Calculated properties

- Fm-3m BaSe(100) on P2/c GdTaO4(001): r2SCAN+rVV10 work of separation 0.60 J/m², shortest distance across 2.68 Å, interface dipole -0.84 eV
- Ge-for-Al or Ge-for-Ga substitution at the heterointerface of AlAs on (001)-oriented GaAs, at a coverage of 0.78 × 10¹⁴ atoms cm⁻²: r2SCAN segregation energy (from the interior of GaAs) 0.04 eV, segregation energy (from the interior of AlAs) -0.01 eV
- cubic TbNiSb(110)/half-Heusler YPtSb(110) stack: r2SCAN+rVV10 with HSE06 band edges (remark: 4f levels left out) valence offset (film less substrate) -0.60 eV, conduction offset (film less substrate) -0.80 eV
- NaCl-type ThGe(100)/ferroelectric orthorhombic HfO₂(100) interface: r2SCAN+rVV10 with HSE06 band edges (remark: this method failed a lab check: a barrier's change between two metals on one substrate) electron barrier 1.57 eV, hole barrier 4.47 eV
- tetragonal Bi₂O₂Se(103)/α-Ge₃N₄(101̄0) interface: r2SCAN+rVV10 work of separation 1.71 J/m², shortest distance across 1.78 Å, interface dipole -0.71 eV
- TaB on H-terminated diamond(111): r2SCAN interface energy 2.31 J/m²
- hexagonal V₂AlC(0001)/cubic BAs(110) interface: r2SCAN+rVV10 with HSE06 band edges (remark: this method failed a lab check: a barrier's change between two metals on one substrate) electron barrier 1.16 eV, hole barrier 0.59 eV
- cubic MgAu(100)/orthorhombic BaBr₂(100) interface: r2SCAN+rVV10 with HSE06 band edges (remark: this method failed a lab check: a barrier's change between two metals on one substrate) electron barrier 2.21 eV, hole barrier 2.99 eV
- orthorhombic CaAg(010)/α-Ti₃SiC₂(0001) interface: r2SCAN+rVV10 work of separation 2.22 J/m², shortest distance across 2.68 Å, contact potential -1.98 eV
- Ti₃Sb in contact with H-terminated diamond(100): r2SCAN with HSE06 band edges (remark: this method failed its lab check) electron barrier 4.89 eV, hole barrier 0.40 eV
- tetragonal CuInSe₂(110)/cubic GaAs(110) stack: HSE06 (remark: this method missed its lab check) conduction offset (film less substrate) -0.81 eV
- tetragonal TeO₂(100)/tetragonal La₂O₂Te(101) stack: r2SCAN+rVV10 with HSE06 band edges valence offset (film less substrate) -2.47 eV, conduction offset (film less substrate) -0.96 eV
- Cu2As on diamond(111): r2SCAN with HSE06 band edges (remark: this method failed its lab check) electron barrier 4.20 eV, hole barrier 1.10 eV
- Y(0001)/monolayer PbI₂ junction: r2SCAN+rVV10 with HSE06 band edges (remark: the sheet didn't stay whole; this method failed a lab check: a barrier's change between two contacts, against spectra) hole barrier 0.983 eV
- monolayer WSi2N4 on Ti3C2Cl2: r2SCAN+rVV10 with HSE06 band edges (remark: this method failed a lab check: a barrier's change between two contacts, against spectra) electron barrier 1.876 eV, hole barrier 0.818 eV
- WSi₂(110)/monolayer GeSe junction: r2SCAN+rVV10 unrelaxed work of separation 1.541 J/m², spacing 2.671 Å, work function of the contact 4.289 eV, change of vacuum level on adding the sheet -0.128 eV